Simulation summary

Calculations on Pd2VSe6 in C2/m with r2SCAN+rVV10 yield a Pd 4d partial density of states at the Fermi level per eV per Pd atom of 0.10, a V 3d partial density of states at the Fermi level per eV per V atom of 1.26 and a Se 4p partial density of states at the Fermi level per eV per Se atom of 0.30.
With r2SCAN+rVV10, we obtain for Sr2InSbS5 in Cmc21 a conduction-band effective mass of 0.50 m_e.